* Al₃GaN₃As in Amm2: DFT-LDA electronic DOS in a window of about ±0.2 eV centered on the Fermi energy 0.086 states/eV per atom